{"formula": "ordered Al₀.₅Sc₀.₂₅In₀.₂₅N", "sg": "R3m", "case": "Hg replacing In, 1 in 4", "xc": "PBEsol", "substitution energy E_sub [eV]": 3.38}
{"formula": "ordered Sc₀.₅In₀.₅N", "sg": "P4/mmm", "case": "neutral Sc vacancy defect, 32-atom cell, from the pure elements", "xc": "MACE-MPA-0 (machine-learned potential)", "formation enthalpy [eV]": 6.88}
{"formula": "B2 YCu", "xc": "PBE", "average volume per atom [A^3/atom]": 21.1}
{"formula": "4H-lead iodide", "sg": "P6₃mc", "case": "ultrathin sheet, 1 layer", "xc": "LDA", "hole effective mass (harmonic mean over directions) [mₑ]": 1.191}